Relaxed structures from a DFT study of interstitial Si near the interface of HfO2/SiO2 on Si(001)

They can include metastable forms and reference structures, such as a clean host or a free molecule. Learned potentials proposed many of the starting structures, and made any amorphous part.

A periodic cell (H4Hf33O130Si123, charge +2), relaxed in r2SCAN:
290
Lattice="10.8885 0 0 0 10.8885 0 1.0762 -0.3654 37.9438" pbc="T T T"
O 2.854 2.749 0.167
Si 4.04 3.865 0.247
O 8.324 8.128 0.218
Si 9.471 9.276 0.222
Si 2.016 7.05 0.328
Si 1.593 1.743 0.385
Si 4.116 9.4 0.382
Si 7.524 1.806 0.521
Si 7.21 6.973 0.458
Si 9.198 3.592 0.564
Si 0.255 8.152 1.527
Si 2.837 0.062 1.596
Si 5.687 2.787 1.635
Si 8.492 0.032 1.697
Si 3.036 5.473 1.708
Si 5.641 8.205 1.722
Si 0.102 2.776 1.84
Si 8.322 5.388 1.778
Si 4.279 1.389 2.948
Si 1.568 4.166 3.043
Si 9.793 6.803 2.968
Si 1.536 9.542 2.973
Si 7.042 9.582 3.017
Si 6.934 4.114 3.133
Si 4.347 6.818 3.103
Si 9.785 1.308 3.175
Si 5.637 0.039 4.372
Si 2.936 2.747 4.368
Si 8.351 2.72 4.437
Si 0.217 5.497 4.43
Si 2.916 8.203 4.38
Si 8.41 8.174 4.358
Si 0.261 -0.043 4.48
Si 5.649 5.475 4.519
Si 4.29 9.557 5.747
Si 1.608 1.381 5.772
Si 6.983 1.374 5.769
Si 4.257 4.092 5.785
Si 9.736 4.104 5.763
Si 7.059 6.844 5.785
Si 1.57 6.855 5.766
Si 9.74 9.507 5.779
Si 8.365 0.008 7.11
Si 0.216 2.737 7.13
Si 5.636 2.739 7.141
Si 2.914 5.48 7.13
Si 5.664 8.2 7.133
Si 2.952 0.027 7.16
Si 8.393 5.461 7.163
Si 0.207 8.17 7.163
Si 4.309 1.389 8.523
Si 9.718 1.37 8.469
Si 1.565 4.124 8.481
Si 7 4.092 8.493
Si 4.294 6.821 8.484
Si 9.742 6.821 8.533
Si 1.57 9.54 8.497
Si 7.027 9.558 8.492
Si 11.055 -0.008 9.842
Si 2.943 2.791 9.849
Si 5.691 0.029 9.873
Si 8.348 2.712 9.859
Si 5.646 5.456 9.866
Si 11.105 5.454 9.882
Si 2.949 8.188 9.865
Si 8.366 8.198 9.883
Si 1.55 1.391 11.095
Si 9.697 4.092 11.184
Si 1.581 6.83 11.223
Si 6.982 6.839 11.214
Si 4.35 9.543 11.203
Si 7.026 1.357 11.287
Si 4.309 4.114 11.271
Si 9.701 9.555 11.28
Si 2.964 0.094 12.429
Si 11.043 2.664 12.475
Si 8.359 5.49 12.549
Si 2.957 5.52 12.62
Si 11.107 8.187 12.596
Si 8.321 -0.029 12.728
Si 5.666 2.727 12.652
Si 5.67 8.188 12.654
Si 1.524 4.053 13.733
Si 1.672 9.607 13.767
Si 9.729 6.824 13.941
Si 4.283 1.316 13.953
Si 9.759 1.339 13.979
Si 7.038 4.134 13.951
Si 4.243 6.919 14.066
Si 6.989 9.483 14.179
Si 2.62 2.524 15.093
Si 10.939 5.204 15.103
Si 0.549 0.187 15.195
Si 8.693 3.021 15.221
Si 5.876 5.734 15.261
Si 3.273 8.771 15.272
Si 5.09 10.405 15.285
Si 8.226 7.837 15.485
O 1.563 1.393 15.62
O 9.833 4.112 15.688
O 7.043 6.746 15.793
H 0.836 5.842 16.18
O 3.051 3.333 16.43
O 8.006 2.378 16.548
O 5.181 5.193 16.634
O 11.172 10.252 16.583
H 5.377 -0.035 16.677
O 2.445 8.642 16.704
O 8.885 8.094 16.966
Si 1.256 9.372 17.569
Si 2.571 3.381 17.978
O 10.015 5.921 17.997
Si 7.888 2.774 18.116
O 1.077 4.016 18.086
Si 5.276 4.633 18.121
Si 9.764 7.51 18.223
O 6.554 3.703 18.273
O 11.197 8.258 18.252
O 9.301 3.452 18.526
O 2.69 1.907 18.584
O 3.806 4.244 18.648
Si 10.525 4.53 18.691
O 1.965 10.278 18.694
Si 5.246 7.492 18.895
O 7.478 1.493 18.957
O 5.766 5.825 19.26
Si 2.071 0.77 19.551
O 8.949 7.75 19.624
O 0.574 1.304 19.894
O 6.677 10.133 20.012
O 10.757 4.809 20.246
Si 7.549 0.582 20.287
O 9.143 0.289 20.441
O 2.94 0.571 20.878
O 7.846 4.549 20.924
Si 6.41 5.213 20.865
Si 10.397 1.065 21.066
Si 9.171 8.015 21.228
O 5.261 4.178 21.326
Hf 5.965 8.83 21.305
O 6.388 6.669 21.531
O 3.291 5.806 21.623
O 10.369 8.952 21.557
O 7.094 1.276 21.659
O 10.042 2.459 21.889
Hf 9.732 4.499 21.854
O 4.141 8.272 21.985
O 2.864 3.152 22.12
O 9.284 6.593 22.06
O 7.84 8.591 22.055
Si 3.879 4.386 22.155
O 1.544 7.7 22.158
O 11.022 0.293 22.341
Si 3.004 7.197 22.405
O 5.234 10.43 22.568
Hf 3.203 1.017 22.797
O 11.308 4.833 23.131
Hf 0.673 9.244 23.131
O 2.544 9.974 23.322
Hf 7.595 6.705 23.385
Hf 6.549 0.883 23.536
O 4.907 2.042 23.61
O 1.61 1.819 23.714
O 3.845 4.629 23.802
O 6.484 5.036 23.763
O 8.87 4.894 23.935
Hf 10.446 1.549 23.968
O 8.42 2.013 24.003
O 3.338 7.197 24.068
O 5.88 7.642 24.051
Hf 4.435 9.223 24.119
Hf 1.863 3.823 24.159
O 11.472 7.827 24.664
O 10.635 10.605 24.73
Hf 10.452 6.031 24.756
O 8.772 7.485 24.805
O 6.259 10.147 24.842
O 3.751 0.353 25.048
Hf 7.51 3.625 24.993
Hf 5.044 5.928 24.964
O 11.013 3.097 25.244
O 6.589 1.673 25.547
O 1.4 5.48 25.465
Hf 4.555 2.219 25.747
O 2.728 3.029 25.886
O 5.599 4.03 25.885
Hf 2.17 7.324 26.007
O 3.719 8.787 26.022
O 6.733 6.263 26.286
O 3.783 6.029 26.501
O 8.614 9.773 26.529
O 9.8 5.989 26.618
Hf 6.825 -0.245 26.73
O 1.467 0.788 26.831
Hf 8.31 7.598 26.799
Hf 10.531 10.43 26.785
O 8.002 3.753 26.889
O 1.284 9.123 26.866
Hf 3.026 10.479 26.898
O 9.938 1.465 27.01
Hf 0.945 2.726 27.146
O 4.705 0.872 27.353
O 6.5 8.811 27.538
Hf 6.52 4.915 27.869
O 9.979 7.938 28.029
O 1.962 6.906 28.069
O 7.28 1.119 28.176
O 10.394 3.911 28.201
O 2.251 3.789 28.314
Hf 8.879 2.49 28.361
O 4.922 3.637 28.392
Hf 3.387 5.471 28.479
O 8.024 6.172 28.541
Hf 9.957 5.849 28.755
O 5.237 6.377 28.834
O 2.779 9.723 28.855
O 10.625 10.335 28.865
Hf 0.844 8.512 28.967
Hf 5.61 1.865 29.186
O 0.93 1.865 29.34
O 7.301 3.465 29.387
Hf 5.774 8.324 29.372
O 5.418 10.477 29.654
O 3.739 1.504 29.891
O 11.082 6.933 30.112
Hf 2.363 2.962 30.191
O 9.278 1.88 30.263
O 2.931 5.104 30.373
O 7.388 8.205 30.355
Hf 3.613 10.36 30.507
Hf 10.902 0.491 30.573
O 9.537 4.667 30.736
O 4.409 8.462 30.876
O 0.93 9.363 30.874
O 5.857 2.499 31.225
Hf 7.929 3.24 31.374
O 1.951 0.861 31.598
O 1.061 3.696 31.64
Si 10.581 4.507 31.949
Si 7.715 8.407 31.923
O 3.502 3.373 32.07
O 7.081 4.923 32.069
Hf 11.167 7.864 32.113
O 2.399 7.21 32.247
O 9.176 7.848 32.198
O 9.887 0.093 32.27
O 7.463 9.954 32.3
Hf 2.519 5.184 32.437
Si 4.836 2.594 32.495
O 7.814 1.713 32.631
O 11.237 5.815 32.621
O 6.506 7.59 32.743
O 3.218 9.836 32.69
Si 8.412 0.247 32.904
O 4.267 1.117 32.893
O 4.729 5.941 32.935
Hf 4.064 7.952 32.931
Si 2.754 0.473 32.98
O 9.77 3.59 33.058
Si 6.378 5.938 33.073
O 5.446 3.314 33.833
O 11.211 8.714 33.917
O 1.933 0.776 34.307
O 2.435 5.193 34.411
O 8.267 0.063 34.534
O 7.188 5.837 34.496
Si 9.986 3.439 34.708
O 3.424 7.619 34.808
O 11.509 2.885 35.072
O 9.266 7.466 35.248
O 3.491 2.538 35.343
O 8.797 2.512 35.264
Si 5.116 2.795 35.349
O 9.642 4.91 35.281
Si 10.766 8.132 35.336
Si 1.957 1.959 35.418
Si 8.49 6.057 35.444
Si 2.448 6.455 35.41
Si 7.815 1.243 35.531
O 6.202 1.575 35.527
O 11.836 6.989 35.747
O 5.438 3.807 36.603
O 10.805 9.226 36.586
O 1.858 1.275 36.898
O 2.882 5.883 36.886
O 8.154 0.776 37.044
O 7.87 5.995 36.958
H 5.838 9.607 37.117
H 10.787 3.672 37.199
O 4.106 7.898 37.879

A periodic cell (H4Hf33O130Si123), relaxed in r2SCAN:
290
Lattice="10.8885 0 0 0 10.8885 0 1.0762 -0.3654 37.9438" pbc="T T T"
O 2.861 2.736 0.134
O 8.323 8.121 0.183
Si 9.472 9.271 0.242
Si 4.044 3.858 0.269
Si 1.6 1.737 0.403
Si 2.014 7.05 0.355
Si 4.111 9.392 0.4
Si 7.522 1.8 0.548
Si 7.209 6.974 0.475
Si 9.192 3.583 0.585
Si 0.251 8.149 1.522
Si 2.834 0.056 1.597
Si 5.684 2.783 1.634
Si 8.495 0.024 1.697
Si 3.039 5.467 1.703
Si 5.641 8.199 1.725
Si 0.108 2.77 1.839
Si 8.317 5.389 1.777
Si 4.279 1.383 2.959
Si 9.791 6.799 2.979
Si 1.536 9.535 2.981
Si 7.041 9.579 3.029
Si 6.934 4.108 3.139
Si 1.568 4.165 3.055
Si 4.349 6.81 3.113
Si 9.789 1.301 3.18
Si 5.635 0.032 4.368
Si 2.935 2.744 4.36
Si 8.353 2.713 4.426
Si 0.22 5.496 4.425
Si 2.917 8.195 4.371
Si 8.41 8.171 4.352
Si 5.653 5.471 4.516
Si 0.263 10.841 4.477
Si 4.288 9.549 5.75
Si 1.611 1.377 5.774
Si 6.982 1.371 5.769
Si 4.258 4.087 5.786
Si 9.737 4.099 5.761
Si 7.063 6.841 5.789
Si 1.571 6.853 5.77
Si 9.739 9.505 5.781
Si 8.365 0.006 7.098
Si 0.216 2.734 7.117
Si 5.635 2.734 7.131
Si 2.916 5.478 7.118
Si 5.665 8.195 7.122
Si 2.953 0.023 7.15
Si 8.396 5.457 7.154
Si 0.208 8.168 7.154
Si 4.31 1.385 8.522
Si 9.719 1.368 8.465
Si 1.567 4.122 8.473
Si 7 4.089 8.489
Si 4.294 6.817 8.481
Si 9.745 6.818 8.531
Si 1.569 9.537 8.495
Si 7.028 9.557 8.485
Si 11.055 -0.01 9.829
Si 8.348 2.711 9.842
Si 2.942 2.79 9.834
Si 5.692 0.023 9.86
Si 5.646 5.453 9.851
Si 11.11 5.45 9.868
Si 2.95 8.186 9.852
Si 8.367 8.198 9.866
Si 1.549 1.392 11.089
Si 9.699 4.089 11.172
Si 1.585 6.827 11.218
Si 6.983 6.839 11.202
Si 4.348 9.541 11.2
Si 7.027 1.353 11.277
Si 4.308 4.113 11.262
Si 9.702 9.553 11.271
Si 2.965 0.096 12.408
Si 11.038 2.662 12.457
Si 8.367 5.494 12.519
Si 5.667 2.723 12.629
Si 2.961 5.518 12.611
Si 5.668 8.179 12.638
Si 11.11 8.189 12.577
Si 8.321 -0.03 12.714
Si 1.52 4.049 13.722
Si 1.665 9.618 13.755
Si 4.28 1.32 13.941
Si 7.037 4.144 13.92
Si 9.728 6.831 13.927
Si 9.748 1.347 13.979
Si 4.245 6.916 14.071
Si 6.985 9.478 14.165
Si 2.617 2.521 15.073
Si 10.931 5.205 15.077
Si 0.542 0.196 15.171
Si 8.679 3.038 15.199
Si 5.887 5.724 15.241
Si 3.269 8.774 15.243
Si 5.083 10.402 15.259
Si 8.221 7.836 15.464
O 1.565 1.391 15.621
O 9.825 4.121 15.687
O 7.055 6.732 15.789
H 0.827 5.84 16.16
O 3.046 3.333 16.417
O 7.978 2.419 16.54
O 5.239 5.114 16.61
O 11.161 10.262 16.569
H 5.367 -0.046 16.656
O 2.44 8.655 16.683
O 8.882 8.098 16.956
Si 1.251 9.382 17.539
Si 2.576 3.395 17.96
O 10.018 5.93 18
Si 7.883 2.782 18.111
O 1.079 4.025 18.085
Si 5.287 4.643 18.123
Si 9.765 7.521 18.204
O 11.196 8.271 18.241
O 6.54 3.676 18.345
O 9.298 3.462 18.526
O 2.681 1.926 18.588
O 3.806 4.257 18.636
Si 10.525 4.536 18.677
O 1.953 10.288 18.677
O 7.527 1.477 18.945
Si 5.17 7.512 18.864
O 5.779 5.814 19.272
Si 2.054 0.778 19.53
O 8.966 7.753 19.622
O 11.442 1.302 19.882
O 6.663 10.158 20.034
O 10.755 4.805 20.24
Si 7.546 0.595 20.293
O 9.131 0.276 20.491
Si 6.401 5.212 20.834
O 2.911 0.577 20.869
O 7.846 4.557 20.944
Si 10.397 1.062 21.071
Si 9.17 8.011 21.224
Hf 5.944 8.779 21.237
O 5.267 4.171 21.339
O 3.306 5.816 21.64
O 6.372 6.646 21.555
O 10.359 8.951 21.581
O 7.08 1.313 21.654
Hf 9.729 4.5 21.841
O 10.049 2.457 21.898
O 4.151 8.289 22.04
O 7.823 8.567 22.03
O 2.865 3.161 22.128
O 9.297 6.591 22.067
Si 3.89 4.388 22.163
O 1.555 7.71 22.166
O 11.04 0.296 22.342
Si 3.011 7.2 22.426
O 5.147 10.507 22.579
Hf 3.223 1.001 22.776
O 11.309 4.829 23.135
Hf 0.673 9.248 23.14
O 2.535 9.984 23.348
Hf 7.587 6.696 23.372
Hf 6.525 0.895 23.516
O 4.9 2.075 23.628
O 1.623 1.816 23.725
O 3.847 4.632 23.813
O 6.485 5.029 23.792
O 8.871 4.89 23.94
Hf 10.456 1.554 23.963
O 8.427 2.016 24.01
O 3.335 7.191 24.087
O 5.884 7.63 24.082
Hf 4.453 9.231 24.113
Hf 1.868 3.816 24.153
O 11.469 7.829 24.672
O 10.633 10.61 24.735
Hf 10.452 6.03 24.751
O 8.764 7.48 24.806
O 6.286 10.143 24.813
Hf 7.518 3.62 24.998
Hf 5.047 5.928 24.98
O 3.772 0.354 25.071
O 11.016 3.095 25.25
O 6.587 1.669 25.546
O 1.397 5.482 25.469
Hf 4.553 2.225 25.75
O 2.727 3.035 25.896
O 5.606 4.03 25.914
Hf 2.172 7.324 26.009
O 3.721 8.79 26.022
O 6.729 6.27 26.314
O 3.781 6.028 26.514
O 8.62 9.772 26.533
O 9.798 5.991 26.618
Hf 6.835 -0.234 26.709
O 1.473 0.788 26.838
Hf 8.312 7.593 26.796
Hf 10.538 10.43 26.787
O 8.006 3.752 26.898
O 1.288 9.125 26.873
Hf 3.037 10.48 26.902
O 9.944 1.463 27.02
Hf 0.95 2.728 27.148
O 4.71 0.882 27.367
O 6.489 8.833 27.537
Hf 6.522 4.913 27.881
O 9.983 7.938 28.031
O 1.966 6.91 28.076
O 7.284 1.117 28.174
O 10.398 3.911 28.203
O 2.25 3.795 28.321
Hf 8.884 2.489 28.367
O 4.921 3.648 28.421
Hf 3.392 5.474 28.491
O 8.031 6.168 28.553
Hf 9.963 5.851 28.757
O 5.24 6.387 28.844
O 2.788 9.724 28.863
O 10.629 10.336 28.87
Hf 0.848 8.512 28.974
Hf 5.612 1.86 29.195
O 0.934 1.867 29.347
O 7.306 3.46 29.395
Hf 5.77 8.338 29.372
O 5.422 10.494 29.678
O 3.737 1.509 29.895
O 11.086 6.933 30.114
Hf 2.366 2.968 30.198
O 9.284 1.879 30.266
O 2.929 5.107 30.381
O 7.386 8.214 30.352
Hf 3.612 10.367 30.52
Hf 10.907 0.492 30.579
O 9.543 4.666 30.738
O 4.41 8.47 30.88
O 0.933 9.363 30.88
O 5.857 2.502 31.233
Hf 7.933 3.241 31.384
O 1.952 0.858 31.604
O 1.062 3.693 31.647
Si 7.718 8.406 31.922
Si 10.582 4.506 31.956
O 3.505 3.374 32.075
O 7.081 4.925 32.068
Hf 11.172 7.867 32.128
O 9.179 7.843 32.184
O 9.889 0.093 32.273
O 2.401 7.21 32.251
O 7.47 9.951 32.305
Si 4.838 2.595 32.507
Hf 2.52 5.182 32.453
O 7.815 1.707 32.624
O 11.239 5.815 32.623
O 6.51 7.588 32.74
O 3.215 9.835 32.696
Si 8.415 0.246 32.914
O 4.268 1.112 32.885
O 4.732 5.942 32.937
Hf 4.064 7.95 32.943
Si 2.752 0.473 32.991
O 9.767 3.591 33.06
Si 6.382 5.937 33.08
O 5.448 3.312 33.841
O 11.2 8.72 33.92
O 1.93 0.775 34.312
O 2.443 5.198 34.417
O 8.266 0.065 34.539
O 7.191 5.837 34.496
Si 9.985 3.438 34.719
O 3.423 7.619 34.807
O 11.51 2.883 35.063
O 9.262 7.466 35.233
O 3.49 2.537 35.326
O 8.791 2.511 35.252
O 9.64 4.912 35.276
Si 10.759 8.138 35.349
Si 1.958 1.956 35.434
Si 5.117 2.795 35.367
Si 2.448 6.456 35.429
Si 7.815 1.241 35.548
O 6.201 1.568 35.52
Si 8.488 6.06 35.46
O 11.83 6.985 35.725
O 5.442 3.805 36.61
O 10.808 9.225 36.591
O 1.862 1.27 36.902
O 2.875 5.889 36.896
O 8.162 0.779 37.05
O 7.865 5.997 36.962
H 5.837 9.6 37.135
H 10.76 3.641 37.203
O 4.105 7.892 37.87

A periodic cell (H4Hf33O130Si123, charge -1, net moment 1 μB), relaxed in r2SCAN:
290
Lattice="10.8885 0 0 0 10.8885 0 1.0762 -0.3654 37.9438" pbc="T T T"
O 2.864 2.748 0.135
O 8.327 8.13 0.18
Si 9.474 9.283 0.24
Si 4.046 3.871 0.271
Si 1.605 1.748 0.413
Si 2.019 7.065 0.361
Si 4.117 9.405 0.401
Si 7.212 6.986 0.48
Si 7.525 1.812 0.555
Si 9.197 3.595 0.59
Si 0.257 8.167 1.523
Si 2.843 0.069 1.6
Si 5.69 2.801 1.637
Si 8.505 0.037 1.698
Si 3.047 5.484 1.706
Si 5.648 8.216 1.726
Si 0.116 2.786 1.844
Si 8.323 5.403 1.78
Si 4.287 1.4 2.96
Si 9.799 6.816 2.979
Si 1.543 9.551 2.983
Si 7.05 9.595 3.03
Si 6.941 4.125 3.144
Si 1.577 4.181 3.056
Si 4.358 6.827 3.115
Si 9.799 1.315 3.182
Si 5.646 0.052 4.365
Si 8.364 2.729 4.423
Si 2.945 2.762 4.359
Si 0.23 5.515 4.423
Si 2.927 8.213 4.37
Si 8.421 8.189 4.351
Si 0.275 -0.029 4.478
Si 5.662 5.492 4.518
Si 4.301 9.57 5.746
Si 1.624 1.398 5.773
Si 6.995 1.389 5.766
Si 4.266 4.107 5.786
Si 9.748 4.117 5.758
Si 1.583 6.872 5.767
Si 7.075 6.862 5.789
Si 9.75 9.522 5.779
Si 2.969 0.046 7.143
Si 8.375 0.022 7.094
Si 0.23 2.756 7.112
Si 5.653 2.759 7.121
Si 2.925 5.499 7.116
Si 8.411 5.477 7.147
Si 0.221 8.186 7.147
Si 5.679 8.22 7.118
Si 4.332 1.41 8.508
Si 9.727 1.39 8.453
Si 1.576 4.145 8.475
Si 7.014 4.114 8.483
Si 4.31 6.841 8.471
Si 9.761 6.835 8.524
Si 1.585 9.557 8.482
Si 7.045 9.573 8.49
Si 11.065 0.009 9.804
Si 8.363 2.737 9.833
Si 2.973 2.819 9.817
Si 5.665 5.486 9.843
Si 2.97 8.21 9.837
Si 5.712 0.055 9.851
Si 11.115 5.472 9.872
Si 8.385 8.203 9.866
Si 1.57 1.412 11.04
Si 9.694 4.116 11.183
Si 7.005 6.849 11.22
Si 1.606 6.852 11.203
Si 4.372 9.567 11.18
Si 7.045 1.389 11.271
Si 4.335 4.148 11.253
Si 9.725 9.566 11.253
Si 2.971 0.118 12.364
Si 11.081 2.689 12.408
Si 5.693 2.77 12.629
Si 8.35 5.486 12.575
Si 2.989 5.556 12.598
Si 5.704 8.229 12.627
Si 11.133 8.205 12.564
Si 8.344 -0.012 12.683
Si 1.543 4.079 13.69
Si 1.699 9.637 13.732
Si 4.282 1.353 13.871
Si 9.811 1.35 13.899
Si 9.745 6.857 13.917
Si 7.019 4.139 14.035
Si 4.281 6.968 14.044
Si 7.017 9.53 14.17
Si 2.639 2.55 15.037
Si 0.58 0.211 15.144
Si 10.949 5.216 15.052
Si 8.753 2.978 15.173
Si 3.321 8.832 15.22
Si 5.112 10.487 15.222
Si 5.867 5.805 15.315
Si 8.262 7.885 15.46
O 1.586 1.421 15.588
O 9.861 4.109 15.651
O 7.117 6.762 15.742
H 0.864 5.831 16.131
O 3.075 3.36 16.378
O 8.249 2.173 16.509
O 11.215 10.275 16.543
H 5.352 0.149 16.581
O 5.115 5.502 16.73
O 2.518 8.703 16.672
O 8.978 8.116 16.922
Si 1.306 9.399 17.522
O 6.501 3.593 17.719
Si 2.62 3.401 17.933
Si 7.88 2.777 17.967
O 10.092 5.937 17.959
O 1.098 3.997 18.075
Si 5.344 4.668 18.09
Si 9.836 7.523 18.175
O 11.27 8.267 18.207
O 2.718 1.916 18.538
O 9.238 3.53 18.468
O 3.862 4.221 18.606
Si 10.532 4.525 18.639
Si 5.947 9.088 18.678
O 1.951 10.308 18.686
O 7.426 1.652 19.014
O 6.011 5.486 19.306
Si 2.095 0.802 19.515
O 9.061 7.746 19.6
O 0.613 1.367 19.897
O 6.726 10.199 19.948
O 10.723 4.764 20.214
Si 7.592 0.664 20.264
O 9.18 0.355 20.375
Si 6.363 5.141 20.844
O 2.944 0.601 20.862
Si 10.436 1.091 21.053
O 7.817 4.518 21.144
Si 9.162 8.002 21.203
Hf 5.859 8.696 21.231
O 5.253 4.102 21.445
O 6.271 6.6 21.565
O 10.312 8.978 21.611
O 7.123 1.221 21.683
O 3.246 5.75 21.697
Hf 9.726 4.498 21.84
O 10.054 2.452 21.917
O 7.782 8.536 21.951
O 9.302 6.593 22.068
O 4.091 8.238 22.055
O 2.825 3.129 22.185
Si 3.87 4.343 22.217
O 1.5 7.67 22.193
O 11.042 0.295 22.325
Si 2.955 7.148 22.445
O 5.121 10.489 22.572
Hf 3.206 0.98 22.781
Hf 11.537 9.236 23.146
O 11.298 4.824 23.16
Hf 7.547 6.646 23.32
O 2.514 9.963 23.345
Hf 6.506 0.853 23.53
O 4.89 2.047 23.633
O 1.604 1.782 23.765
O 6.466 4.999 23.844
O 3.825 4.582 23.874
O 8.856 4.866 23.95
Hf 10.437 1.537 23.953
O 8.407 1.99 24.026
O 3.294 7.15 24.106
O 5.859 7.577 24.114
Hf 4.445 9.184 24.09
Hf 1.837 3.79 24.178
Hf 10.421 6.022 24.747
O 11.432 7.821 24.689
O 10.601 10.591 24.731
O 8.701 7.442 24.792
O 6.266 10.107 24.815
Hf 7.51 3.596 25.008
Hf 5.025 5.902 25.01
O 3.755 0.336 25.077
O 10.985 3.066 25.266
O 1.355 5.464 25.498
O 6.566 1.637 25.556
Hf 4.529 2.211 25.74
O 2.7 3.01 25.929
O 5.593 4 25.962
Hf 2.144 7.304 26.014
O 3.695 8.77 26.011
O 6.685 6.259 26.364
O 3.749 6.007 26.539
O 8.592 9.75 26.533
O 9.752 5.977 26.617
Hf 6.813 -0.249 26.711
O 1.444 0.763 26.846
Hf 8.279 7.568 26.782
Hf 10.514 10.406 26.784
O 7.986 3.733 26.915
O 1.268 9.109 26.878
Hf 3.019 10.463 26.888
O 9.918 1.437 27.038
Hf 0.928 2.705 27.158
O 4.68 0.88 27.376
O 6.453 8.828 27.548
Hf 6.496 4.893 27.905
O 9.963 7.924 28.024
O 1.937 6.896 28.091
O 7.257 1.097 28.186
O 10.373 3.894 28.212
O 2.217 3.788 28.34
Hf 8.859 2.471 28.371
O 4.886 3.65 28.475
Hf 3.368 5.464 28.507
O 8.011 6.146 28.576
Hf 9.941 5.839 28.75
O 5.214 6.38 28.871
O 2.772 9.706 28.86
O 10.605 10.32 28.877
Hf 0.825 8.498 28.972
Hf 5.583 1.841 29.203
O 0.918 1.85 29.36
O 7.282 3.435 29.41
Hf 5.747 8.329 29.38
O 5.392 10.485 29.693
O 3.711 1.493 29.913
O 11.053 6.927 30.122
Hf 2.347 2.959 30.207
O 9.264 1.861 30.277
O 2.895 5.102 30.401
O 7.367 8.218 30.358
Hf 3.575 10.351 30.522
Hf 10.885 0.478 30.581
O 9.524 4.644 30.751
O 4.386 8.459 30.89
O 0.928 9.35 30.883
O 5.84 2.479 31.247
Hf 7.914 3.224 31.389
O 1.931 0.844 31.62
O 1.045 3.674 31.666
Si 7.701 8.399 31.928
Si 10.565 4.49 31.966
O 3.491 3.367 32.085
O 7.064 4.911 32.077
Hf 11.156 7.854 32.125
O 9.161 7.837 32.192
O 9.874 0.076 32.283
O 2.382 7.198 32.263
O 7.452 9.942 32.326
Si 4.822 2.582 32.518
Hf 2.5 5.17 32.464
O 7.805 1.697 32.64
O 11.223 5.802 32.628
O 6.494 7.577 32.743
O 3.199 9.825 32.711
Si 8.403 0.235 32.927
O 4.248 1.106 32.909
Hf 4.048 7.94 32.946
Si 2.735 0.462 33.004
O 4.718 5.932 32.951
O 9.754 3.582 33.078
Si 6.368 5.926 33.087
O 5.437 3.304 33.848
O 11.191 8.711 33.919
O 1.917 0.768 34.328
O 2.428 5.195 34.432
O 7.183 5.832 34.502
O 8.257 0.06 34.555
Si 9.975 3.435 34.733
O 3.41 7.618 34.814
O 11.5 2.879 35.076
O 9.254 7.465 35.236
O 3.48 2.537 35.335
O 8.78 2.509 35.268
O 9.631 4.91 35.288
Si 1.95 1.953 35.445
Si 5.108 2.794 35.374
Si 2.437 6.457 35.438
Si 10.751 8.138 35.35
O 6.191 1.566 35.533
Si 8.479 6.06 35.466
Si 7.805 1.238 35.562
O 11.818 6.985 35.735
O 5.439 3.812 36.608
O 10.803 9.233 36.585
O 1.86 1.272 36.915
O 2.871 5.898 36.906
O 7.858 6.006 36.969
O 8.154 0.78 37.064
H 5.84 9.612 37.134
H 10.765 3.657 37.209
O 4.112 7.903 37.867
